With DFT-r2SCAN, we obtain for H_i–S_O in low quartz (SiO2) (charge -1) (remark: such values missed their lab check) a ΔEB(O 1s) w.r.t. perfect bulk (initial-state approx., 1 atom, 1.6 Å from defect center) of -1.52 eV, a ΔEB(O 1s) w.r.t. perfect bulk (initial-state approx., 1 atom, 1.7 Å from defect center) of -1.57 eV, a ΔEB(O 1s) w.r.t. perfect bulk (initial-state approx., 1 atom, 1.8 Å from defect center) of -1.41 eV, an initial-state O 1s core-level shift (CLS) in binding energy vs. pristine bulk, mean over 2 atoms 3.5 Å from the defect centre of -0.83 eV, a ΔEB(O 1s) w.r.t. perfect bulk (initial-state approx., 1 atom, 4.0 Å from defect center) of -0.71 eV and a ΔEB(O 1s) w.r.t. perfect bulk (initial-state approx., 1 atom, 4.2 Å from defect center) of -0.65 eV.